First-principles data

ZrVNb2N4 [Pmm2] by DFT (PBEsol) -> mean atomic volume 10.3 Å3/atom